Relaxed structures from a DFT study of randomly placed Ag atoms on Co sites in CoSi2 (Fm-3m); 12.1 per 100 lattice sites, or 36% of the Co sites

They can include metastable forms, forms that only their symmetry keeps from distorting, and reference structures, such as a clean host or a free molecule. Many lattices were held, and may come from another functional. Learned potentials proposed many of the starting structures, and made any amorphous part.

A periodic cell (25 Ag, 44 Co and 138 Si atoms), relaxed in PBEsol with the lattice free:
207
Lattice="5.5704 -8.3476 8.1165 -11.2314 -8.3822 -2.6807 8.4638 -8.3701 -10.9163" pbc="T T T"
Si -1.256 -15.766 -12.319
Ag -2.581 -14.01 -11.039
Co 2.767 -13.991 -10.954
Co 0.106 -16.778 -10.853
Co 5.59 -11.223 -10.836
Si 4.108 -15.39 -9.688
Si 4.16 -12.648 -9.743
Si 1.537 -18.042 -9.552
Si 1.48 -15.364 -9.551
Si 1.407 -12.702 -9.63
Si 7.189 -9.919 -9.577
Si 4.239 -9.779 -9.628
Si -1.291 -18.057 -9.511
Si -1.11 -12.605 -9.504
Si 7.129 -12.459 -9.526
Si -3.924 -15.38 -9.381
Si -1.148 -15.445 -9.428
Co 0.154 -19.352 -8.19
Co 2.92 -16.701 -8.238
Ag -5.674 -13.919 -8.156
Ag 5.725 -8.24 -8.214
Co -2.643 -16.702 -8.076
Co 0.139 -13.972 -8.131
Ag 5.607 -13.935 -8.098
Ag -2.792 -11.26 -8.134
Ag 2.805 -11.197 -8.133
Co 8.498 -11.091 -8.123
Si 1.497 -15.425 -6.955
Si 1.521 -20.612 -6.856
Si 4.301 -20.632 -6.897
Si 4.277 -18.078 -6.901
Si -1.145 -17.991 -6.89
Si 1.59 -18.029 -6.891
Si -1.157 -15.395 -6.851
Si 3.967 -6.92 -6.925
Si 4.208 -15.556 -6.76
Si -4.167 -15.477 -6.773
Si -1.172 -12.593 -6.771
Si 7.05 -12.244 -6.799
Si 9.918 -12.248 -6.764
Si 1.246 -9.691 -6.774
Si 1.248 -12.498 -6.724
Si -1.377 -9.692 -6.71
Si 4.317 -9.716 -6.729
Si 7.267 -9.726 -6.698
Si 6.927 -15.488 -6.635
Si -4.365 -12.408 -6.569
Si 4.4 -12.355 -6.608
Si -6.941 -12.328 -6.623
Si -4.311 -9.716 -6.649
Co 2.828 -8.421 -5.629
Co 2.946 -19.395 -5.548
Co 0.243 -16.726 -5.533
Co 5.601 -16.814 -5.4
Ag -2.768 -13.936 -5.381
Ag 2.833 -13.896 -5.351
Co -0.065 -11.054 -5.38
Co 5.719 -10.957 -5.41
Co -2.913 -8.382 -5.423
Ag 8.371 -13.802 -5.347
Co -5.642 -11.082 -5.272
Si 1.555 -20.694 -4.264
Si -1.124 -15.47 -4.259
Si 1.521 -7.115 -4.315
Si 4.299 -20.636 -4.187
Si -1.04 -18.084 -4.218
Si 1.578 -18.132 -4.195
Si 10.103 -12.317 -4.19
Si 1.526 -9.734 -4.234
Si 4.16 -7.179 -4.193
Si 7.051 -20.865 -4.068
Si 6.971 -18.2 -4.094
Si 4.257 -18.129 -4.088
Si -4.452 -15.279 -4.062
Si 1.398 -12.247 -4.068
Si -1.643 -9.796 -4.118
Si 4.253 -9.673 -4.142
Si 6.973 -9.56 -4.146
Si -1.784 -6.949 -4.054
Si 9.596 -18.331 -4.024
Si 1.525 -15.57 -4.048
Si 9.643 -15.574 -4.036
Si 4.262 -15.522 -4.01
Si 6.853 -15.467 -3.977
Si 6.766 -12.493 -4.017
Si -1.449 -12.288 -3.994
Si 4.309 -12.312 -4.047
Si -9.582 -9.941 -4.005
Si -4.289 -9.713 -3.989
Si -4.353 -7.031 -4.018
Si -6.931 -12.475 -3.907
Si -4.34 -12.433 -3.905
Si -7.027 -9.805 -3.946
Co 0.118 -19.531 -2.927
Ag 11.42 -14.109 -2.875
Ag -2.769 -16.701 -2.822
Co 5.47 -13.964 -2.761
Co 2.899 -10.964 -2.834
Ag -0.059 -8.314 -2.752
Co 5.554 -8.273 -2.771
Ag 2.807 -5.576 -2.764
Co 5.643 -19.531 -2.728
Co 2.849 -16.854 -2.716
Co 8.298 -16.821 -2.717
Ag 0.031 -13.92 -2.676
Co -2.932 -11.124 -2.677
Ag 8.436 -11.04 -2.748
Co -5.689 -8.406 -2.681
Co -3.003 -5.596 -2.681
Co -5.622 -13.93 -2.649
Co -8.367 -11.282 -2.581
Si 1.347 -20.903 -1.616
Si 12.983 -15.646 -1.633
Si -1.094 -18.116 -1.546
Si 1.385 -18.135 -1.493
Si 4.305 -18.108 -1.465
Si 4.226 -15.446 -1.459
Si 9.504 -15.304 -1.454
Si 4.216 -12.405 -1.508
Si 1.569 -12.262 -1.544
Si 6.863 -18.053 -1.443
Si 1.426 -15.629 -1.374
Si 6.873 -15.344 -1.425
Si 6.804 -12.6 -1.426
Si 9.867 -12.633 -1.445
Si -1.748 -9.68 -1.397
Si 6.744 -9.704 -1.448
Si 1.637 -9.64 -1.416
Si 4.188 -9.63 -1.437
Si -4.348 -6.99 -1.389
Si -4.319 -4.253 -1.357
Si -4.304 -15.238 -1.265
Si -1.718 -12.562 -1.325
Si -6.862 -12.468 -1.318
Si -4.268 -12.526 -1.297
Si -7.003 -9.798 -1.295
Si -4.323 -9.723 -1.341
Si -6.946 -7.119 -1.261
Si 4.281 -6.989 -1.281
Si -1.625 -6.857 -1.319
Si -1.643 -4.312 -1.266
Si -9.676 -9.916 -1.224
Si 1.325 -6.895 -1.19
Si -1.449 -15.317 -1.129
Si 1.413 -4.229 -1.101
Co 8.254 -13.874 -0.151
Co 5.526 -16.742 -0.051
Ag 2.689 -13.913 -0.076
Ag -0.069 -11.075 -0.077
Co 5.496 -11.082 -0.118
Co -2.931 -8.288 -0.051
Co -0.011 -16.791 -0.014
Co -5.566 -11.112 0.036
Co 2.833 -8.261 -0.005
Co 0.198 -0.389 -0.042
Co -2.89 -13.958 0.071
Co -0.116 -5.549 0.066
Si 9.833 -12.493 0.967
Si 7.007 -15.419 1.131
Si 6.897 -12.496 1.097
Si 4.118 -12.304 1.227
Si 6.765 -9.696 1.186
Si -1.527 -6.973 1.201
Si 4.028 -15.57 1.253
Si -4.122 -15.466 1.295
Si -4.129 -12.401 1.298
Si -4.251 -9.71 1.336
Si -1.7 -9.686 1.283
Si 1.585 -9.718 1.298
Si 4.153 -9.715 1.258
Si 4.303 -6.997 1.289
Si 1.39 -6.915 1.267
Si -1.47 -15.381 1.389
Si 1.196 -15.412 1.439
Si -1.536 -12.657 1.431
Si -6.944 -12.244 1.402
Si 1.284 -4.106 1.389
Si -1.309 -18.023 1.47
Si 1.233 -12.605 1.538
Ag 8.51 -11.001 2.457
Ag 5.427 -14.006 2.586
Co 2.715 -11.197 2.635
Co 5.613 -8.403 2.624
Co -2.816 -16.842 2.685
Co -0.137 -14.004 2.732
Co -2.787 -11.092 2.661
Ag -0.057 -8.412 2.708
Ag -5.579 -13.949 2.784
Ag 2.844 -5.534 2.833
Si 7.046 -12.504 3.775
Si 4.198 -9.852 3.786
Si -1.39 -15.503 3.991
Si 3.811 -12.635 4.046
Si -1.409 -12.49 3.987
Si 7.011 -9.646 3.998
Si 4.341 -7.175 4.011
Si -4.191 -15.722 4.063
Si 1.212 -12.636 4.094
Si 1.278 -10.089 4.061
Si -1.568 -9.88 4.209
Si 1.333 -6.976 4.203
Ag 5.573 -11.31 5.334
Ag -2.923 -13.994 5.386
Co -0.133 -11.222 5.441
Ag 2.764 -8.622 5.458
Si 4.466 -7.351 6.79
Si 4.213 -10.003 6.972

A periodic cell (25 Ag, 44 Co and 138 Si atoms), relaxed in PBEsol with the lattice free:
207
Lattice="8.1871 8.4412 -5.4683 -10.9674 8.5062 -2.7108 -0.0383 8.5098 13.7189" pbc="T T T"
Si -4.117 15.479 -6.861
Si -1.504 15.471 -6.911
Ag 0.031 11.245 -5.5
Co -2.717 14.113 -5.487
Si 6.705 9.649 -4.251
Si 4.01 12.539 -4.251
Si -4.167 15.394 -4.251
Si 4.076 9.752 -4.196
Si 1.587 9.829 -4.133
Si -4.035 10.074 -4.142
Si -6.824 10.178 -4.086
Si -4.052 12.754 -4.088
Si -1.371 15.291 -4.059
Si -1.539 9.915 -4.048
Si -6.684 12.698 -3.979
Si -1.432 12.765 -4.034
Si 1.449 12.784 -4.012
Si 1.447 15.384 -3.98
Co 5.4 8.322 -2.837
Co 2.771 11.299 -2.796
Ag 2.743 5.597 -2.727
Ag -5.489 8.549 -2.716
Ag 0.035 8.486 -2.695
Co -2.718 11.373 -2.737
Co -5.382 14.122 -2.706
Co 0.015 14.055 -2.731
Ag -2.82 16.884 -2.661
Co -8.159 11.338 -2.626
Si 6.73 9.666 -1.619
Si 4.079 9.808 -1.649
Si -1.679 4.228 -1.353
Si -1.587 7.093 -1.367
Si -9.707 9.842 -1.448
Si 1.391 10.163 -1.369
Si -6.681 12.704 -1.41
Si -4.007 12.74 -1.379
Si -1.355 12.72 -1.36
Si 1.352 12.738 -1.386
Si 3.905 12.706 -1.373
Si 1.346 15.468 -1.391
Si -4.159 4.317 -1.327
Si -6.846 6.955 -1.316
Si -4.08 7.041 -1.26
Si 4.3 6.998 -1.325
Si -6.798 10.134 -1.291
Si -3.995 10.071 -1.318
Si -1.434 10.078 -1.303
Si -1.274 15.327 -1.277
Si -6.574 15.48 -1.296
Si 1.288 6.944 -1.221
Si -4.097 15.332 -1.17
Si 1.45 4.179 -1.134
Si -1.397 18.317 -1.118
Si -4.084 18.301 -1.007
Co -2.889 2.673 -0.141
Co -2.745 8.587 -0.052
Co -5.448 5.684 0.027
Co -5.368 11.359 -0.028
Co 0.003 11.365 -0.029
Co 2.711 14.163 -0.045
Co -0.029 16.801 -0.024
Ag -8.189 8.508 0.076
Ag 2.739 8.503 0.083
Ag 5.431 11.159 0.087
Co -2.67 14.072 0.055
Ag -0.248 5.603 0.244
Co -5.353 16.769 0.23
Co -2.736 19.749 0.194
Si -9.855 12.497 1.163
Si -6.692 12.659 1.231
Si 1.309 12.82 1.237
Si -1.582 3.805 1.299
Si -4.178 7.241 1.263
Si -4.064 9.913 1.319
Si -9.784 9.956 1.275
Si -1.418 10.044 1.313
Si -3.982 12.653 1.263
Si -1.327 12.705 1.319
Si 4.107 13.01 1.334
Si 1.289 3.909 1.389
Si -6.598 9.969 1.37
Si 1.138 10.038 1.412
Si -1.29 15.442 1.379
Si 1.345 15.432 1.36
Si -3.845 15.526 1.402
Si 3.996 15.574 1.386
Si 1.287 17.981 1.406
Si -1.348 18.195 1.353
Si -1.464 7.495 1.451
Si -6.972 15.711 1.506
Si -3.949 18.187 1.477
Si -1.525 21.298 1.494
Si 1.088 7.324 1.559
Si 6.832 12.657 1.609
Si 4.308 9.6 1.654
Co -0.17 2.559 2.538
Co -2.755 11.307 2.646
Ag -2.723 5.701 2.698
Ag 2.615 5.68 2.696
Co -5.464 8.486 2.681
Co 0.04 14.054 2.714
Co 5.507 14.221 2.722
Ag 2.846 11.338 2.776
Ag -8.267 11.377 2.767
Co 2.637 16.794 2.8
Co -2.538 16.916 2.77
Ag -5.432 19.834 2.751
Ag 0.074 19.758 2.786
Co -0.129 8.749 2.851
Ag -5.507 14.182 2.851
Co -2.843 22.592 2.887
Si -1.383 3.956 3.906
Si -4.135 9.882 3.948
Si -1.425 12.742 3.853
Si -4.063 12.51 3.987
Si -1.23 15.502 4.02
Si -3.941 15.74 4.036
Si -6.891 9.6 4.063
Si -1.582 9.987 4.091
Si 6.896 12.868 4.084
Si 4.161 13.008 4.135
Si 1.341 15.422 4.14
Si 4.051 15.524 4.117
Si -3.807 18.41 4.088
Si -4.237 7.245 4.195
Si -1.532 7.444 4.173
Si 1.282 7.412 4.152
Si 4.213 9.662 4.178
Si 1.281 9.945 4.194
Si 1.365 12.879 4.156
Si -7.139 15.677 4.194
Si 1.281 17.985 4.172
Si 3.975 18.126 4.154
Si -1.473 21.284 4.234
Si -7.144 13.004 4.336
Si 6.703 15.445 4.286
Si -1.341 18.232 4.265
Si -4.054 21.288 4.325
Si -9.699 12.813 4.417
Ag -0.086 5.641 5.357
Co 2.662 8.628 5.534
Co -2.947 8.682 5.524
Ag -5.696 11.305 5.508
Ag -2.843 14.09 5.524
Co 2.739 14.146 5.506
Co -0.071 16.765 5.538
Co 5.359 16.846 5.507
Ag -5.482 17.114 5.467
Ag 2.526 19.726 5.516
Co -2.675 19.775 5.539
Co -0.088 22.697 5.512
Ag -0.181 11.444 5.618
Co -8.448 14.357 5.625
Si -1.617 7.227 6.78
Si 1.324 7.192 6.846
Si 1.319 15.437 6.843
Si -1.448 18.211 6.804
Si -1.478 21.314 6.826
Si 1.477 10.067 6.884
Si 3.924 10.059 6.863
Si 1.406 12.91 6.918
Si 4.079 12.89 6.908
Si -6.963 13.067 6.893
Si 4.078 15.485 6.864
Si 6.754 15.506 6.878
Si -6.897 15.551 6.878
Si 1.275 18.005 6.885
Si 4.03 18.126 6.885
Si -6.829 18.746 6.862
Si -4.091 21.247 6.899
Si 1.278 21.435 6.911
Si -4.274 9.841 7.048
Si -1.8 10.052 6.958
Si -9.81 15.485 7.002
Si -1.379 15.617 7.005
Si -4.017 18.572 7.015
Si -4.282 12.712 7.114
Si -4.131 15.679 7.06
Si -1.604 12.71 7.199
Co 2.766 11.519 8.193
Co 5.494 14.12 8.238
Co -5.533 14.286 8.246
Co 2.679 16.821 8.216
Co 8.126 16.888 8.19
Ag -8.272 17.123 8.219
Ag -0.139 8.664 8.267
Co -0.162 14.121 8.281
Co -2.776 17.02 8.308
Co -5.462 19.914 8.271
Co -3.029 11.345 8.446
Si 1.289 12.78 9.418
Si 1.282 15.501 9.42
Si 4.162 15.553 9.442
Si 1.45 10.189 9.468
Si 4.246 12.745 9.527
Si -6.895 13.025 9.631
Si -6.925 15.525 9.615
Si -1.526 15.494 9.595
Si -4.099 15.564 9.584
Si -1.723 9.966 9.72
Si -1.617 12.843 9.661
Si -4.225 12.932 9.65
Si -9.749 15.52 9.687
Co -2.89 14.21 11.013
Ag -0.076 11.38 11.063
Si -1.548 9.706 12.385
Si 1.334 9.919 12.552

A periodic cell (25 Ag, 44 Co and 138 Si atoms), relaxed in PBEsol with the lattice free:
207
Lattice="11.0127 -2.8231 8.2882 2.7335 14.0159 -0.0068 -5.4881 2.8006 13.7819" pbc="T T T"
Si 1.414 4.294 1.324
Si 1.497 1.551 1.442
Si 1.294 6.908 1.452
Si 1.428 9.675 1.646
Si 4.134 9.785 1.649
Si 4.071 12.601 1.685
Co 0.096 2.945 2.638
Co 2.797 5.604 2.723
Co 2.704 0.028 2.832
Co 2.829 11.089 3.001
Si 4.144 7.043 3.924
Si -1.136 1.567 3.991
Si 1.535 4.133 3.998
Si 4.071 4.107 4.015
Si 1.408 6.91 4.002
Si 6.951 9.959 4.038
Si 4.154 1.426 4.108
Si 1.471 1.562 4.051
Si 6.862 7.124 4.06
Si 6.921 12.71 4.116
Si 4.357 9.838 4.191
Si 1.222 9.853 4.175
Si 1.411 12.418 4.223
Si 4.291 12.503 4.204
Co 5.582 0.114 5.42
Co 2.821 2.817 5.507
Co 8.215 2.851 5.541
Ag -0.041 5.414 5.544
Ag 5.483 5.632 5.517
Co 5.716 11.188 5.523
Co -0.169 11.285 5.459
Ag 2.759 8.383 5.579
Ag 8.364 8.392 5.603
Ag 2.779 14.057 5.677
Si 7.092 12.671 6.704
Si 6.929 -1.024 6.849
Si 4.313 1.461 6.797
Si 6.871 1.535 6.846
Si 1.201 10.008 6.762
Si 1.795 1.336 6.936
Si 4.365 9.82 6.897
Si 4.535 12.617 6.851
Si 0.986 12.67 6.863
Si 9.549 1.623 6.991
Si 1.6 4.108 6.977
Si 4.104 4.115 6.997
Si 7.002 4.161 7.01
Si 9.631 4.194 6.969
Si 1.498 6.769 7.038
Si 6.816 9.771 6.994
Si 9.478 -1.19 7.082
Si -1.615 1.32 7.111
Si -1.497 6.79 7.059
Si 9.809 6.791 7.105
Si 6.928 6.952 7.126
Si -1.492 4.096 7.168
Si 4.12 6.92 7.174
Si 9.981 9.432 7.155
Co 3.149 -0.114 8.191
Ag -0.011 8.384 8.244
Ag 2.759 11.365 8.194
Co 8.222 0.271 8.286
Co 5.549 2.889 8.254
Co 11.021 2.857 8.291
Co 8.295 5.575 8.315
Co 5.507 8.334 8.29
Ag 8.57 11.118 8.274
Co -0.302 13.962 8.264
Co 2.777 5.515 8.409
Co 11.233 8.055 8.444
Ag 13.638 11.18 8.38
Ag 0.12 2.633 8.476
Si 4.314 1.425 9.427
Si 1.758 1.092 9.517
Si 4.484 12.555 9.526
Si 7.036 -1.123 9.602
Si 9.635 -1.015 9.628
Si 6.966 1.647 9.557
Si 9.677 1.559 9.614
Si 4.286 4.292 9.603
Si 6.904 4.265 9.639
Si -1.566 12.516 9.562
Si 6.98 12.482 9.641
Si 1.005 12.598 9.584
Si -1.723 1.302 9.674
Si 9.645 4.21 9.65
Si 9.679 6.805 9.717
Si 6.899 6.932 9.657
Si 4.14 6.987 9.702
Si 9.792 9.37 9.706
Si 4.189 9.631 9.655
Si 6.891 9.566 9.657
Si -1.57 9.843 9.667
Si 1.334 4.42 9.795
Si -1.468 6.933 9.805
Si 1.462 6.935 9.784
Si 12.492 9.391 9.797
Si 1.406 9.806 9.765
Si -1.431 4.264 9.869
Co 5.597 11.019 10.843
Co -0.131 11.095 10.911
Co 8.235 2.867 11
Co 5.505 5.636 10.984
Co 8.282 8.272 10.976
Co -2.789 8.401 11.029
Co 2.737 8.411 11
Ag 11.102 11.166 10.981
Ag 2.724 13.969 10.973
Co -2.813 2.77 11.056
Ag 2.771 2.784 11.067
Co 11.038 5.504 11.137
Co -0.061 5.691 11.069
Ag 5.54 0.069 11.234
Si 9.607 1.396 12.129
Si -1.451 12.568 12.105
Si 4.243 9.662 12.225
Si 1.139 12.431 12.226
Si 4.329 12.393 12.15
Si -1.512 15.386 12.192
Si 9.622 4.15 12.253
Si 6.821 4.289 12.25
Si 4.07 7.007 12.296
Si 6.792 7.035 12.27
Si 9.686 7.028 12.307
Si -1.321 9.629 12.279
Si 6.852 9.624 12.299
Si 1.244 9.678 12.284
Si 6.84 12.242 12.331
Si -1.391 7.036 12.44
Si 1.344 7.05 12.378
Si -1.388 1.716 12.485
Si 6.902 1.801 12.506
Si -3.971 4.233 12.469
Si -1.415 4.335 12.453
Si 1.209 4.375 12.488
Si 4.219 4.418 12.46
Si -4.053 7.138 12.523
Si 9.422 9.643 12.456
Si 9.434 12.261 12.537
Si 1.147 1.624 12.593
Si 4.354 1.731 12.628
Ag 8.141 -0.045 13.742
Co 2.678 5.653 13.667
Co 5.478 8.349 13.655
Ag 2.766 11.215 13.69
Ag 5.545 14.048 13.727
Co -0.115 3.029 13.848
Ag 8.297 5.573 13.833
Co -2.765 5.68 13.772
Co -0.006 8.4 13.753
Co 8.036 10.954 13.775
Ag -2.636 11.166 13.801
Ag -0.084 14.051 13.757
Co 5.585 3.15 13.881
Si 4.087 6.985 14.846
Si 3.932 4.33 15.039
Si 1.223 6.898 15.003
Si 4.246 9.697 15.05
Si 4.12 1.808 15.106
Si 1.294 4.334 15.123
Si -1.386 7.006 15.114
Si 6.805 7.163 15.099
Si 1.243 9.781 15.092
Si 6.718 12.232 15.126
Si 9.396 12.273 15.09
Si 1.233 1.655 15.157
Si 6.806 1.652 15.172
Si -1.435 4.309 15.212
Si 9.564 7.208 15.197
Si -1.255 9.667 15.215
Si 6.771 9.663 15.172
Si 9.406 9.72 15.172
Si -1.332 1.629 15.259
Si 4.121 12.627 15.281
Si 1.407 12.702 15.288
Si 6.958 4.112 15.37
Ag 5.345 -0.021 16.388
Co 2.651 2.962 16.417
Co -0.043 5.641 16.494
Ag 2.737 8.29 16.505
Co 5.37 11.033 16.529
Co 0.115 11.24 16.533
Co 2.775 14.16 16.461
Ag 5.438 5.668 16.574
Co 8.124 8.341 16.558
Co 8.237 2.675 16.708
Si 3.914 1.587 17.731
Si 4.096 12.667 17.715
Si 1.306 1.594 17.772
Si 1.317 4.289 17.848
Si 6.775 12.296 17.85
Si 3.85 4.265 17.905
Si 1.314 6.793 17.923
Si 6.813 9.701 17.898
Si 6.967 1.272 17.969
Si 7.029 4.21 17.966
Si 4.283 9.661 17.985
Si 9.513 12.531 17.968
Si 6.91 7.06 18.066
Si 4.13 7.033 18.202
Co 8.171 11.111 19.203
Ag 5.456 2.828 19.3
Co 5.534 8.352 19.383
Ag 5.511 13.979 19.355
Si 6.821 6.902 20.636
Si 6.894 9.709 20.571
Si 6.94 12.237 20.761
